DFT results

Formula	Symmetry	Theory	Remark	Surface energy [J/m2]
OsNa₂O₄(21-31) surface	P-62m	r2SCAN+rVV10	perhaps lowered by a distortion	0.9